Calculated properties

According to DFT-PBEsol, Al substituting for Sn in SnSi3Ge4 (space group P-43m) (1 in 4) (remark: doubtful) has a substitution energy of 0.0 eV.

At the DFT-PBE level, a (100) slab of Ga5PAs2Sb2 (space group Imm2, orthorhombic) (film 4.2 angstroms in thickness) shows a mean distance to the nearest neighbour of 2.444 Å, a distance between the film's outermost nuclei of 2.965 Å and a shortest distance between two atoms of 2.319 Å.

According to DFT-PBE, a (0001) slab of InGaO3 (space group R-3, rhombohedral) (film 14.1 angstroms in thickness) has a computed band gap of 1.8 eV. As measured, bulk InGaO3 (β-Ga2O3 type, C2/m) has a band gap of 3.3 eV (approximate).

At the DFT-PBE level, a (010) slab of PtNi2Al3 (space group Cmmm, orthorhombic) (film 6.2 angstroms in thickness) shows a work function of 4.8 eV.

At the DFT-r2SCAN level, a (101) slab of Hf2N2O (space group I4/mmm, tetragonal) (film 7.4 angstroms in thickness) shows an ionization potential of 5.2 eV.

According to HSE06@PBE, a freestanding sheet of ordered Sb2Se2.5S0.5 (space group Pmn2_1, orthorhombic) (2 monolayers) has a computed band gap of 1.3 eV.

At the PET-OMAD-S (machine-learned potential) level, LiLa3Ag4 (space group Im-3m, cubic) (remark: doubtful: the cell and its end members may not have kept one structure) shows an energy of mixing from LiAg and LaAg in the Pm-3m structure of 58.84 meV/atom.

At the DFT-HSE06 level, GeBiInTe4 (space group R3m, rhombohedral) shows a computed band gap of 0.5 eV.